First-principles data

With PBEsol, we obtain for a free-standing (100) slab, 0.52 nm thick, of nickel in Fm-3m (3-layer slab) a largest local magnetic moment on any atom of 0.73 Bohr magnetons, a lowest signed atom-resolved magnetic moment (positive along the largest moment) of 0.63 Bohr magnetons and a net magnetic moment per 3-atom cell (sum of atomic moments) of 2.09 Bohr magnetons.

With PBEsol, we obtain for Al,Sc-codoped polar orthorhombic (Pca2_1) HfO2 with Al on 3.12% and Sc on 3.12% of the cation sites and compensating vacancies on 1.56% of the O sites (unstressed, one Hf30AlScO63 special quasi-random structure, single-domain, long axis labelled 1, positive 3 along the polarization relative to the fluorite parent phase) (remark: not checked against measurements) a second-order elastic constant C11 of 361 GPa, a second-order elastic constant C22 of 380 GPa, a second-order elastic constant C33 of 363 GPa, a second-order elastic constant C23 of 125 GPa, a second-order elastic constant C13 of 109 GPa and a second-order elastic constant C12 of 143 GPa.

With rev-vdW-DF2//r²SCAN+rVV10, we obtain for the etch step HF(g) → F (on 1 Zr) + H (on 1 O), with the surface's Zr-F and Zr-F formed, and O-Zr and Zr-F parted (HF splitting its H-F bond, starting over Zr and O) on fluorinated m-ZrO2(-111) at 18.0 F/nm² (lateral cell size: 1.33 nm²) (remark: not checked against measurements; the surface is metastable, as it has a lower form) an energy change on adsorption of the intact reactant (negative if bound) of -0.62 eV and an E_rxn (product minus isolated reactants) of 0.18 eV.

Calculations on a regular Si-Si bond with added N near the interface of Si4O5N2 on Si(001) (0.1 Å into the amorphous Si4O5N2 from interface 2) with r2SCAN (remark: one site in one model; one charge is only metastable; the defect moves or rebonds away from this site; the same calculation in HSE06 missed its lab check) yield an E(+1/0) − E_V, with E_V of Si of -0.01 eV.